{"compound": "amorphous InGaZnO4", "system": "In atom (bonded to 6 O at 2.09 to 2.38 Å), no defects, quench #5", "method": "LAK on r2SCAN geometries", "remark": "such values missed their lab check, which had only other elements; a learned potential made the glass", "quadrupole coupling C_Q of ¹¹⁵In [MHz]": 268}